Relaxed structures from a DFT study of the aqueous cleavage of the Si-H bond of Si(OH)3-H by F⁻ with NH4⁺; 3 further explicit waters, its parts already together

They can include metastable forms and fragments. Learned potentials proposed many of the starting structures.

The reactants' complex (1 F, 14 H, 1 N, 6 O and 1 Si atoms, singlet), relaxed in B3LYP-D4 in a continuum of water:
23
pbc="F F F"
O -2.101 0.897 -0.851
Si -1.706 1.391 0.666
O -2.082 0.288 1.814
O -0.084 1.683 0.761
H -2.487 2.606 0.942
F -0.894 -1.962 1.366
N 1.368 -0.64 1.57
O 1.25 2.021 -1.513
O 1.442 -0.642 -2.057
O -0.975 -1.575 -1.173
H -1.753 0.008 -1.115
H -1.673 -0.623 1.713
H 0.41 1.897 -0.083
H 1.01 0.314 1.356
H 2.061 -0.911 0.865
H 0.532 -1.294 1.535
H 1.804 -0.656 2.497
H 2.137 2.395 -1.404
H 1.391 1.064 -1.736
H 0.596 -1.04 -1.732
H 2.142 -1.092 -1.561
H -0.965 -1.844 -0.207
H -1.423 -2.287 -1.654

The products' complex (1 F, 14 H, 1 N, 6 O and 1 Si atoms, singlet), relaxed in B3LYP-D4 in a continuum of water:
23
pbc="F F F"
O -0.356 0.445 -3.471
Si -0.393 0.786 -1.858
O -1.723 -0.017 -1.351
O 0.943 0.524 -1.057
H 0.249 -3.303 -2.247
F -0.759 2.381 -1.766
N 1.007 -1.539 0.613
O 0.167 0.336 2.622
O -2.187 -0.142 1.304
O 1.525 2.038 1.029
H 0.441 0.7 -3.958
H -1.892 -0.051 -0.372
H 0.769 -1.113 1.526
H -0.132 -2.649 -2.163
H 0.307 -2.248 0.372
H 1.928 -1.986 0.665
H 1.005 -0.748 -0.123
H 0.24 0.519 3.571
H 0.668 1.056 2.152
H -1.384 0.078 1.838
H -2.858 0.501 1.578
H 1.124 2.91 0.904
H 1.309 1.523 0.192

An intermediate (1 F, 14 H, 1 N, 6 O and 1 Si atoms, singlet), relaxed in B3LYP-D4 in a continuum of water:
23
pbc="F F F"
O -0.896 -1.203 -0.888
Si 0.686 -1.964 -0.872
O 0.569 -2.072 0.817
O 1.412 -0.584 -1.547
H 0.264 -3.069 -1.772
F 2.277 -2.734 -0.781
N 0.798 1.766 -0.111
O -2.268 0.296 0.874
O -1.907 2.606 -0.537
O 0.224 0.247 2.242
H -1.224 -1.032 -1.782
H 1.335 -2.52 1.205
H 2.366 -0.686 -1.684
H 1.05 0.973 -0.743
H -0.123 2.168 -0.389
H 1.524 2.488 -0.144
H 0.711 1.384 0.852
H -1.795 -0.294 0.226
H -1.6 0.409 1.579
H -2.159 1.786 -0.036
H -2.261 2.476 -1.429
H 0.376 -0.629 1.806
H 0.641 0.19 3.115
